First-principles data

1. hexagonal Sr3AsP2 [P-62m, hexagonal]: DFT-r2SCAN magnetization M 0.00 Bohr magnetons per atom
2. Na6BaI8 [Fm-3m]: diffusion Monte Carlo on cohesion (with LDA's fixed nodes) atomisation energy per atom calculated with diffusion QMC 2.94 eV atom⁻¹
3. orthorhombic EuPdHg2 [Cmcm, orthorhombic]: r²SCAN+rVV10 (remark: the magnetic order is undecided) highest magnetic moment on any atom 6.76 μ_B, saturation magnetization 0.00 T, magnitude of the spin polarisation of the Fermi-level density of states 0.00 %, FM stabilisation energy against the most favourable competing order -6 meV per magnetic atom
4. tetragonal La5Ag3 [P4/mmm, tetragonal]: DFT-r2SCAN (remark: the magnetic order is undecided) highest magnetic moment on any atom 0.28 μ_B, saturation magnetization 0.00 T, magnitude of the spin polarisation of the Fermi-level density of states 0.00 %, FM stabilisation energy against the most favourable competing order -3 meV per magnetic atom
5. monoclinic Y3HfN4(1 0 1) [C2/m, monoclinic]: DFT-r2SCAN surface energy σ 1.26 J/m2
6. hexagonal molybdenum monophosphide: DFT-r2SCAN V_avg (vs. Li, lower cutoff 0.05 V) 0.59 V, specific capacity Q for Li at potentials ≥ 0.05 V 633 mAh/g, volume change on Li uptake down to 0.05 V 157 %
7. rhombohedral Ba2NF [R-3m, rhombohedral]: r²SCANh magnetization M 0.00 Bohr magnetons per atom
8. cubic Zn3BeTe4 [P-43m, cubic]: DFT-r2SCAN volumetric mass density 5.50 g/cm³, energy above the lowest-energy combination of other phases 12 meV per atom, atomisation energy per atom 2.69 eV atom⁻¹
9. hexagonal Y2NiOs3(10-12) [P6_3/mmc, hexagonal], non-spin-polarized: DFT-r2SCAN surface energy σ 2.07 J/m2
10. inverse perovskite Sr3GeO [Pnma, orthorhombic]: r²SCAN+rVV10 magnetization M 0.00 Bohr magnetons per atom
11. skutterudite cobalt triarsenide [Im-3, cubic]: r²SCAN+rVV10 ΔE_f -0.31 eV atom⁻¹
12. Li8TiO6 [R-3], (0001) surface: DFT-r2SCAN surface energy σ 0.56 J/m2
13. orthorhombic ZrSn2Se4 [Pbam, orthorhombic]: r²SCANh calculated E_g 1.38 eV
14. trigonal Ca2Mg(CO3)3 [P31c, trigonal]: DFT-r2SCAN incompressibility 93 GPa
15. Sr3La(CN2)2F5 [Cm]: DFT-HSE06 calculated E_g 5.42 eV
16. EuIr2Si2 [I4/mmm], (105) surface: DFT-r2SCAN work function Φ 3.32 eV
17. monoclinic Sc6Se5 [C2/m, monoclinic]: DFT-r2SCAN volumetric mass density 4.72 g/cm³, energy above the lowest-energy combination of other phases 58 meV per atom, atomisation energy per atom 4.96 eV atom⁻¹, density of states at the Fermi level 0.56 per eV per atom
18. fcc lanthanum metal [Fm-3m, cubic]: DFT-r2SCAN volumetric mass density 6.24 g/cm³, energy above the lowest-energy combination of other phases 12 meV per atom, atomisation energy per atom 3.92 eV atom⁻¹, density of states at the Fermi level 1.97 per eV per atom [measured: density 6.17 g/cm³ (β (cubic)); La (P63/mmc): cohesive energy 431 kJ/mol (atomisation enthalpy)]
19. monoclinic CaLaFeWO6 [Pc, monoclinic]: r²SCAN+U magnetization M 0.30 Bohr magnetons per atom
20. monoclinic Ba2SiTe4 [P2_1/m, monoclinic]: DFT-r2SCAN ΔE_f -1.29 eV atom⁻¹
21. triclinic Cu3Nb2O8 [P-1, triclinic]: r²SCAN+U incompressibility 121 GPa
22. La2Si3O9 [P63/m]: r²SCAN+rVV10 calculated E_g 4.81 eV
23. tetragonal ordered Hg0.5Cd0.25Zn0.25S [I-42m, tetragonal]: r²SCAN+rVV10 rigidity modulus 18 GPa, Young's modulus 48 GPa
24. monoclinic Rb3DyO3(0 2 1) [C2/m, monoclinic]: r²SCAN+rVV10 surface energy σ 0.41 J/m2